PBEsol predicts that Ca4AlCo3O10 (Cm) (remark: doubtful) has a mixing enthalpy with respect to Ima2 Ca2Al2O5 and Ima2 Ca2Co2O5 of 8.995 meV atom⁻¹.